Formula	Symmetry	Theory	Average bond length from Si to its 10 closest atoms [Å]	Average bond length from Ge to its 10 closest atoms [Å]
ordered TiSi$_{1.5}$Ge$_{0.5}$	C2, #5	r²SCAN	2.695	2.697